Calculated properties

Compound, Case, Method, Remark, Electric quadrupole coupling constant C_Q of the O-17 nucleus [MHz]
"InGaZnO4 (amorphous, low density, 5.24 g/cm³)", "O atom (bonded to 1 In, 1 Ga and 1 Zn at 1.82 to 2.14 Å), pristine, quenched model 6", LAK on r2SCAN geometries, such values missed their lab check; a learned potential made the glass, 4.92